| Compound | Space group | Theory | N(E) within ~0.2 eV of EF [states/eV per atom] |
|---|---|---|---|
| tetragonal Ta5Hg | P4/mmm, no. 123 | WC | 1.076 |